At the HSE06 level, orthorhombic intermetallic AuPd3In2 [Amm2] shows a computed E_gap of 0.00 eV. According to N12-SX, monoclinic cesium lithium iodide Cs2Li3I5 [C2/m] (at 6 GPa) has a computed E_gap of 4.37 eV. At the r2SCAN level, rhombohedral PbZrO3 (lead zirconate) [R-3] shows a computed E_gap of 3.35 eV. At the GLLB-SC level, monoclinic CH4 (methane) [C2/c] (at 6 GPa) shows a computed E_gap of 12.52 eV. According to HSE06, tetragonal HfPS [P4/nmm] has a computed E_gap of 0.00 eV. According to HISS, hexagonal perovskite barium nickelate has a computed E_gap of 3.80 eV. According to HSE12, La3AuCu2 [P4/mmm] (on the lattice of La3AuZn2) has a computed E_gap of 0.00 eV. According to r²SCAN+SOC, rhombohedral HgZn4SSe4 [R3m] (-0.5% biaxial strain in the (10-10) plane) has a computed E_gap of 0.61 eV. At the evGW0@r²SCAN level, rhombohedral Mg5SSeTe3 [R3m] (-1.6% uniaxial strain along [0001]) shows a computed E_gap of 3.33 eV. At the SOGGA11 level, MoNi2Si2 [P4/mbm] shows a computed E_gap of 0.00 eV. At the HSE06 level, fluorite-type MgF2 [Fm-3m] shows a computed E_gap of 8.69 eV. In experiments on MgF2 (P42/mnm), the band gap is 12.2 eV. At the PBEsol level, LaSc3 [Cmmm] shows a computed E_gap of 0.00 eV.